At the r²SCAN+U level, a neutral O vacancy in Lu2Mn3Sb3O14 (C2/m) (O-rich) shows a ΔEf of 2.71 eV.
At the DFT (r2SCAN) level, a neutral vacancy on the C sublattice in orthorhombic ZrNb3C4 (Cmmm, orthorhombic) (C-rich) shows a ΔEf of 0.23 eV.
According to r²SCAN+rVV10, a neutral vacancy on the Ge sublattice in germanium disulphide-II (Ge-rich) has a ΔEf of 3.36 eV.
According to r²SCAN+rVV10, a neutral vacancy on the Se sublattice in tetragonal AgIn2AsSe2 (I-4m2, tetragonal) (Se-rich) has a ΔEf of 2.41 eV.
At the DFT (r2SCAN) level, a neutral Pd vacancy in B2 PdBe (Pm-3m) (Pd-rich) shows a ΔEf of 2.04 eV.
According to r²SCAN+rVV10, a neutral Te vacancy in BaTeSe2 (Pm) (Te-rich) has a ΔEf of 0.36 eV.
According to DFT (r2SCAN), a neutral O vacancy in FeIn(BO3)2 (R-3) (O-rich) has a ΔEf of 4.92 eV.
At the DFT (r2SCAN) level, a neutral vacancy on the O sublattice in Magnéli phase V7O13 (O-rich) shows a ΔEf of 3.51 eV.
According to DFT (r2SCAN), a neutral vacancy on the Cu sublattice in tetragonal Cu2Au6Ga (P4_2/mnm, tetragonal) (Cu-rich) has a ΔEf of 0.27 eV.
According to r²SCAN+rVV10, a neutral vacancy on the Te sublattice in tetragonal Cu3AsTe4 (I-42m, tetragonal) (Te-rich) has a ΔEf of 1.47 eV.
At the r²SCAN+rVV10 level, a neutral vacancy on the Te sublattice in tetragonal Cd3ZnTe4 (I-42m, tetragonal) (Te-rich) shows a ΔEf of 2.73 eV.
At the DFT (r2SCAN) level, a neutral O vacancy in ThNb2O7 (Cmcm) (O-rich) shows a ΔEf of 3.64 eV.
At the DFT (r2SCAN) level, a neutral vacancy on the Cd sublattice in tetragonal CdZnSi2As4 (I-4, tetragonal) (Cd-rich) shows a ΔEf of 2.47 eV.
At the DFT (r2SCAN) level, a neutral In vacancy in BaPd2In3 (Cmcm) (In-rich) shows a ΔEf of 1.39 eV.
According to DFT (r2SCAN), a neutral N vacancy in Zr4Cu2N (Fd-3m) (N-rich) has a ΔEf of 4.81 eV.
At the r²SCAN+rVV10 level, a neutral vacancy on the Cu sublattice in tetragonal Sc5Cu4Ag (P4/mmm, tetragonal) (Cu-rich) shows a ΔEf of 1.19 eV.
At the DFT (r2SCAN) level, a neutral vacancy on the S sublattice in rhombohedral Zn3AlAsS3 (R3m, rhombohedral) (S-rich) shows a ΔEf of 3.94 eV.
At the DFT (r2SCAN) level, a neutral vacancy on the N sublattice in rhombohedral AuTi5N4 (R-3m, rhombohedral) (N-rich) shows a ΔEf of 2.98 eV.
At the r²SCAN+U level, a neutral V vacancy in Mg3Fe4V6O24 (P-1) (V-rich) shows a ΔEf of 11.24 eV.
According to DFT (r2SCAN), a neutral vacancy on the N sublattice in orthorhombic Zr3CoN (Cmcm, orthorhombic) (N-rich) has a ΔEf of 4.34 eV.
According to r²SCAN+rVV10, a neutral vacancy on the Cd sublattice in trigonal Cd5TeSe4 (P3m1, trigonal) (Cd-rich) has a ΔEf of 1.96 eV.
According to DFT (r2SCAN), a neutral vacancy on the Ca sublattice in orthorhombic CaPtZn2 (Cmcm, orthorhombic) (Ca-rich) has a ΔEf of 2.51 eV.
According to DFT (r2SCAN), a neutral vacancy on the Al sublattice in Zr3AlC2 MAX phase (P6_3/mmc, hexagonal) (Al-rich) has a ΔEf of 2.33 eV.
According to DFT (r2SCAN), a neutral vacancy on the Mg sublattice in cubic BiMg2O4 (Fd-3m, cubic) (Mg-rich) has a ΔEf of 7.20 eV.
According to r²SCAN+rVV10, a neutral vacancy on the Hg sublattice in tetragonal AgHg2GaTe4 (I-42m, tetragonal) (Hg-rich) has a ΔEf of 0.98 eV.
At the r²SCAN+rVV10 level, a neutral vacancy on the Te sublattice in orthorhombic BiSbTe (Pnma, orthorhombic) (Te-rich) shows a ΔEf of 1.50 eV.
According to DFT (r2SCAN), a neutral vacancy on the Bi sublattice in monoclinic AgBiCl4 (P2/c, monoclinic) (Bi-rich) has a ΔEf of 4.93 eV.
According to DFT (r2SCAN), a neutral vacancy on the Bi sublattice in monoclinic Bi2MgSnO6 (P2_1/c, monoclinic) (Bi-rich) has a ΔEf of 5.09 eV.
At the hybrid DFT (HSE06) level, a neutral S vacancy in Ag2HgSiSe3S (Cm) (S-rich) shows a ΔEf of 2.07 eV.
According to hybrid DFT (HSE06), a neutral vacancy on the S sublattice in monoclinic AgHgAsS3 (Cc, monoclinic) (S-rich) has a ΔEf of 1.20 eV.
At the DFT (r2SCAN) level, a neutral Be vacancy in KBe4P3 (P4/mmm) (Be-rich) shows a ΔEf of 1.83 eV.
At the DFT (r2SCAN) level, a neutral vacancy on the Mn sublattice in monoclinic Mn4Pt10ZnGe (P2/m, monoclinic) (Mn-rich) shows a ΔEf of 2.08 eV.